| Compound | Symmetry | Functional | Result |
|---|---|---|---|
| Pr3Tl | Pm-3m | DFT-r2SCAN | μ_net without 4f moments 1.11 μB per formula unit; magnetization excluding 4f moments 0.10 T; degree of spin polarisation at the Fermi energy in per cent (4f moments omitted) 1 |
| monoclinic NiSnF₆ | C2/m | r²SCAN+U shifted to the HSE06 gap | optical absorption edge at 1 μm⁻¹ (direct transitions only) 6.09 eV; calculated optical absorption onset relative to Eg 0.72 eV; optical absorption edge at 10 μm⁻¹ (direct transitions only) 6.70 eV; direct-transition absorption coefficient α(589 nm) 0.00 per μm; ideal solar conversion efficiency of a 0.5 micron thick PV cell without phonon-assisted absorption 0.0 % |